Calculated properties

According to DFT (r2SCAN), Ti4Rh5Cu (space group P4/mmm) has a reflectivity for light of wavelength 450 nm of 52 %, a reflectivity for light of wavelength 550 nm of 50 %, a reflectivity for light of wavelength 633 nm of 51 % and a reflectivity for light of wavelength 650 nm of 50 %.